Computed values

When the Mg<sub>Si</sub>-Sc<sub>Si</sub> associate in 4H-silicon carbide (4H polytype, charge 0, spin 3/2, on the hexagonal site of Si and the quasi-cubic site of Si, about Cs symmetry) is calculated with DFT-HSE06 (remark: such values missed their lab check; the ground state is unsure; not corrected for spin contamination; values under 150 MHz may be the supercell's; D's sign means little), the zero-field splitting D (spin-spin part only) is -246 MHz and the size of the zero-field splitting E (spin-spin part only) is 81 MHz.